r²SCAN run on gallium nitride (GaN), As–B defect pair (As(N)–B(Ga)), charge +1, Cs symmetry, local vibrational mode: the 6th highest of 7, in a phonon gap (remark: its lab check passed, but had no case like this) finished: isotope shift of the harmonic wavenumber (¹⁰B in place of ¹¹B at the defect's B) = 4.1 cm-1